Computed values

compound & system & theory & remark & ²⁹Si Fermi contact term [MHz] & silicon-29 dipolar hyperfine coupling constant (A∥ − A_iso)/2 [MHz] \\
\hline
c-Si & (Ge_{Si} + C_{i}) complex, charge +1, spin 1/2, about Cs symmetry, nucleus: Si with 4 Si at 2.29 to 2.36 Å, 3.39 Å from the atom with the most spin, mean of 2 alike & HSE06 & sensitive to the k-mesh; rough, as it's sensitive to the k-mesh; the isotropic part lacks core polarization & -33.1 & -5.97 \\
4H-SiC & (V_{C} + V_{C}) complex, 4H polytype, charge +1, spin 1/2, on the hexagonal site of C and the quasi-cubic site of C, about Cs symmetry, nucleus: Si with 4 C at 1.88 to 1.90 Å, 3.05 Å from the atom with the most spin, mean of 2 alike & HSE06 & the isotropic part lacks core polarization & -19.7 & -2.44 \\